First-principles data

crystal & case & method & remark & result \\
\hline
V_O near the a-HfO2/a-Al2O3 interface & 5.5 Å into the a-HfO2 from interface 1 & HISS & one site in one model; a metastable level in HSE06; a lower structure may be missing; the same calculation in HSE06 missed its lab check & transition level above valence band of amorphous HfO2 (+2/+1) 5.26 eV \\
an O vacancy with added 2 F near the interface of amorphous HfO2 on amorphous SiO2 & 2.7 Å into the amorphous HfO2 from interface 1 & DFT-r2SCAN & one site in one model; a metastable level in HSE06; involves a charge at which the stack's own anions bond to each other; the same calculation in HSE06 missed its lab check & transition level above valence band of amorphous HfO2 (+2/+1) 1.38 eV \\
interstitial O near the interface of amorphous HfO2 on amorphous InGa3Zn2O8 & 0.0 Å into the amorphous HfO2 from interface 2, bonded to 2 O at charge +2, bonded to 2 Hf + 1 In + 1 Zn at charge -2 & DFT-HSE06 & one site in one model; a metastable level; includes a wider rearrangement of the stack; the defect moves or rebonds away from this site; not converged with the cell's size; this method missed its lab check & transition level above valence band of amorphous HfO2 (-1/-2) 1.45 eV; transition level below conduction band of amorphous HfO2 (-1/-2) 4.10 eV \\
near-interface N_O in an a-HfO2/a-In3GaZn2O8 stack & site in the amorphous In3GaZn2O8 film, 2.6 Å off interface 1, bonds to 3 indium and 1 zinc & DFT-HSE06 & one site in one model; a metastable level; the glass itself may hold the carrier; includes a wider rearrangement of the stack; this method missed its lab check & transition level above valence band of amorphous HfO2 (+1/0) 2.15 eV; transition level below conduction band of amorphous HfO2 (+1/0) 3.41 eV \\
vacant O site near the boundary between HfO2 and GaN(0001) & 0.8 Å deep in a-HfO2 on Ga-face GaN (0001), interface 1, 1 Ga + 2 Hf neighbours & DFT-HSE06 & one site in one model; one charge is only metastable; includes a wider rearrangement of the stack; not converged with the cell's size; this method missed its lab check & transition level above valence band of amorphous HfO2 (0/-2) 5.32 eV; transition level below conduction band of amorphous HfO2 (0/-2) 0.23 eV \\
V_O near the a-La2O3/a-HfO2 interface & distance to interface 2 = 4.1 Å, in a-HfO2, Hf coordination number 3 & DFT-HSE06 & one site in one model; a metastable level; the glass itself may hold the carrier; this method missed its lab check & transition level above valence band of amorphous HfO2 (-1/-2) 4.91 eV; transition level below conduction band of amorphous HfO2 (-1/-2) 0.64 eV \\
an O vacancy near the interface of HfO2 on GaAs(110) & 0.8 Å into the amorphous HfO2 from interface 1, the upper (110) face of GaAs against HfO2, at a site bonded to 1 Ga + 2 Hf & DFT-HSE06 & one site in one model; a metastable level; the glass itself may hold the carrier; not converged with the cell's size; this method missed its lab check & transition level above valence band of amorphous HfO2 (-1/-2) 4.52 eV; transition level below conduction band of amorphous HfO2 (-1/-2) 1.03 eV \\